rev-vdW-DF2 predicts that an ordered monolayer of the carboxylic acid C12H24O2 (R-COOH → RCOO* + ½ H2, R = undecyl) on clean RuAl(110) (3.19 molecules per nm², 2 per cell) (remark: r2SCAN+rVV10's magnetism here may be an artefact) has a total number of gauche linkages in the tails of 0 per cell, a mean count of surface attachment bonds of 2 per molecule, a mean molecule–substrate oxygen–aluminum bond distance of 1.90 Å and a mean molecule–substrate oxygen–ruthenium bond distance of 2.16 Å.

rev-vdW-DF2 predicts that an ordered monolayer of the thiol C11H24S (R-SH → RS* + H*, R = undecyl, H* on a surface anion) on pristine (110) surface of rutile TiO2 (2.61 molecules per nm², 1 per cell) (remark: sensitive to the slab's thickness) has a total number of gauche linkages in the tails of 0 per cell, a mean count of surface attachment bonds of 1 per molecule and a S(molecule)–Ti(surface) bond length of 2.41 Å.

rev-vdW-DF2 predicts that an ordered monolayer of the alcohol C10H5F17O (R-OH → RO* + ½ H2, R = 1H,1H,2H,2H-perfluorodecyl) on bare Al(111) (3.63 molecules per nm², 1 per cell) has a total number of gauche linkages in the tails of 0 per cell, a mean count of surface attachment bonds of 3 per molecule and a mean molecule–substrate oxygen–aluminum bond distance of 2.07 Å.

rev-vdW-DF2 predicts that an ordered monolayer of the phosphonic acid C6H6F9O3P (R-PO(OH)2 → RPO3H* + ½ H2, R = 1H,1H,2H,2H-perfluorohexyl) on clean Cu(100) single-crystal surface (3.16 molecules per nm², 1 per cell) has a total number of gauche linkages in the tails of 0 per cell, a mean count of surface attachment bonds of 4 per molecule and a mean molecule–substrate oxygen–copper bond distance of 2.17 Å.

rev-vdW-DF2 predicts that an ordered monolayer of the alkyne C14H26 (R-C≡CH → RCC* + ½ H2, R = dodecyl) on clean Au(111) single-crystal surface (4.58 molecules per nm², 1 per cell) (remark: without the herringbone reconstruction) has a total number of gauche linkages in the tails of 0 per cell, a mean count of surface attachment bonds of 3 per molecule and a mean molecule–substrate carbon–gold bond distance of 2.28 Å.

rev-vdW-DF2 gives an ordered monolayer of the silanetriol C6H7F9O3Si (O-H* + R-Si(OH)3 → O-Si(OH)2R* + H2O, R = 1H,1H,2H,2H-perfluorohexyl) on hydroxylated α-Al2O3(0001), with 15.3 bridging OH per nm² (2.56 molecules per nm², 1 per cell) (remark: the silanes aren't cross-linked) a total number of gauche linkages in the tails of 0 per cell, a mean count of surface attachment bonds of 1 per molecule and a Si(molecule)–O(surface) bond length of 1.64 Å.

rev-vdW-DF2 predicts that an ordered monolayer of the phosphonic acid C4H11O3P (R-PO(OH)2 → RPO3H* + ½ H2, R = butyl) on bare Rh(111) (4.02 molecules per nm², 1 per cell) has a total number of gauche linkages in the tails of 0 per cell, a mean count of surface attachment bonds of 2 per molecule and a mean molecule–substrate oxygen–rhodium bond distance of 2.13 Å.

rev-vdW-DF2 gives an ordered monolayer of the amine C10H6F17N (R-NH2 → RNH2*, R = 1H,1H,2H,2H-perfluorodecyl) on clean θ-TaN(0001) slab terminated in Ta (2.69 molecules per nm², 1 per cell) a total number of gauche linkages in the tails of 0 per cell, a mean count of surface attachment bonds of 1 per molecule and a N(molecule)–Ta(surface) bond length of 2.34 Å.

rev-vdW-DF2 predicts that an ordered monolayer of the alkyne C20H38 (C-H* + R-C≡CH → C-CH=CHR*, R = octadecyl) on fully H-terminated diamond (111), i.e. one H atop each top-layer C (3.65 molecules per nm², 1 per cell) has a total number of gauche linkages in the tails of 0 per cell, a mean count of surface attachment bonds of 1 per molecule and a bond length from the molecule's C to the surface's C of 1.53 Å.

rev-vdW-DF2 gives an ordered monolayer of the carboxylic acid C19H38O2 (R-COOH → RCOO* + H*, R = octadecyl, H* on a surface anion) on pristine (110) surface of rutile GeO2 (3.74 molecules per nm², 2 per cell) (remark: sensitive to the slab's thickness) a total number of gauche linkages in the tails of 0 per cell, a mean count of surface attachment bonds of 1.5 per molecule and a mean molecule–substrate oxygen–germanium bond distance of 2.02 Å.

rev-vdW-DF2 predicts that an ordered monolayer of the thiol C4H10S (R-SH → RS* + H*, R = butyl, H* on a surface anion) on uncoated beta-Ga2O3(010) (4.37 molecules per nm², 3 per cell) has a total number of gauche linkages in the tails of 0 per cell, a mean count of surface attachment bonds of 1.33 per molecule and a mean molecule–substrate sulfur–gallium bond distance of 2.33 Å.

rev-vdW-DF2 predicts that an ordered monolayer of the carboxylic acid C9H18O2 (R-COOH → RCOO* + H*, R = octyl, H* on a surface anion) on pristine (110) surface of rutile SnO2 (4.66 molecules per nm², 2 per cell) (remark: sensitive to the slab's thickness; not every molecule is bonded to the surface; protons moved, so the layer isn't quite the equation's product) has a total number of gauche linkages in the tails of 0 per cell, a mean count of surface attachment bonds of 1 per molecule and a mean molecule–substrate oxygen–tin bond distance of 2.17 Å.

rev-vdW-DF2 predicts that an ordered monolayer of the carboxylic acid C5H10O2 (R-COOH → RCOO* + H*, R = butyl, H* on a surface anion) on bare tetragonal SrTiO3(001), SrO-ended (4.95 molecules per nm², 3 per cell) has a total number of gauche linkages in the tails of 0 per cell, a mean count of surface attachment bonds of 3.67 per molecule and a mean molecule–substrate oxygen–strontium bond distance of 2.68 Å.